Simulation summary

| crystal | symmetry | case | theory | remark | result |
|---|---|---|---|---|---|
| Ca2MgCd3Sb4 | Cm | - | PET-OMAD-S (machine-learned potential) | - | mean atomic volume 28 Å³ per atom |
| GeS2 | P42/nmc | - | rev-vdW-DF2 | - | theoretical smallest valence-to-conduction band gap at the same k-point 1.133 eV |
| AuIn3P2Se2 | P-4m2 | - | PBEsol | - | formation energy per atom -0.2 eV/atom |
| RaAu2Cl6 | Immm | - | r2SCAN | - | formation energy per atom -1.2 eV/atom |
| A15 Nb3Ge | Pm-3n | +3% uniaxial strain along [001], other dimensions held | PET-OMat-S (machine-learned potential) | - | E_strain 11.03 meV atom⁻¹; tension-positive uniaxial stress 6.229 GPa |
| tetragonal TiPt₂Ag | I4/mmm, No. 139 | - | HSE06 | - | formation energy per atom -0.7 eV/atom |
| monoclinic In₂AlGaP₂Sb₂ | Pm, No. 6 | - | r2SCAN | - | lowest optical-branch frequency at the BZ center (negative for an imaginary mode) 47.66 cm^-1 |
| orthorhombic Ti₂NbSn | Ama2, No. 40 | same cell size and shape as Ti₂VSn | HSE06 | doubtful: the average over energy may be far from the value at the Fermi level itself, and can even change the other way | electronic density of states near the Fermi level (within about 0.2 eV) 0.970 states/eV per atom |
| TiW2O8 | C2/m | - | LDA | doubtful: it includes the strain energy of another functional's geometry | formation energy per atom -2.6 eV/atom |
| monoclinic CsAg₂Cl₂I | P2₁/m, No. 11 | - | PBEsol | - | mean atomic volume 32 Å³ per atom |
| tetragonal Pd₂Au₂Zn | I4/mmm, No. 139 | - | r2SCAN | - | theoretical band gap Eg 0.0 eV |
| SrMg5P4 | P-3m1 | - | LDA | - | formation energy per atom -0.8 eV/atom |
| trigonal ordered In₀.₅Al₀.₅Sb | P3m1, No. 156 | ε_biax = +3% in the (11-20) plane | r2SCAN | - | a-axis length 4.570 angstrom; unit-cell parameter c 7.624 angstrom; ρ 4.753 g/cc; mean nearest-neighbour distance 2.760 angstrom; shortest Sb–X distance (X in the first shell) 2.738 angstrom; d_max from Sb to its first coordination shell 2.906 angstrom |
| orthorhombic Ru₂PtAl₃ | Cmmm, No. 65 | at 1.5 GPa | PBEsol | - | lowest optical-branch frequency at the BZ center (negative for an imaginary mode) 113.0 cm^-1 |
| orthorhombic BeHgMgTe₃ | Imm2, No. 44 | - | MACE-MPA-0 (machine-learned potential) | - | mean atomic volume 31 Å³ per atom |
| trigonal Ga₃NPSb | P3m1, No. 156 | - | HSE06 | doubtful: it includes the strain energy of another functional's geometry | formation energy per atom 0.0 eV/atom |
| tetragonal V₂NiSi | P4/mmm, No. 123 | - | HSE06 | - | lowest optical-branch frequency at the BZ center (negative for an imaginary mode) 173.1 cm^-1 |
| Ni2CuAl3 | Cmmm | - | EAM (force field) | - | mean atomic volume 14 Å³ per atom |
| orthorhombic Ga₂NSb | Pmc2₁, No. 26 | uniaxial strain ∥ [100]: +2.4%, transverse dimensions constant | HISS | - | theoretical band gap Eg 0.0 eV |
| tetragonal vanadium diantimonide (VSb₂) | I4/mcm, No. 140 | - | HISS | - | theoretical band gap Eg 0.0 eV |
| monoclinic Bi₂Se₂IBr | Pm, No. 6 | +0.8% [001] uniaxial strain | MACE-MPA-0+D3(BJ) (machine-learned potential) | - | E_strain 0.196 meV atom⁻¹; tension-positive uniaxial stress 0.244 GPa |
| Ge3SiO8 | Immm | on the lattice of Sn3SiO8 | HSE06 | - | theoretical smallest valence-to-conduction band gap at the same k-point 1.579 eV |
| monoclinic LuWN₃ | P2₁/m, No. 11 | - | r2SCAN | - | formation energy per atom -1.2 eV/atom |
| V5Si | Cmmm | - | HSE06 | - | mean atomic volume 13 Å³ per atom |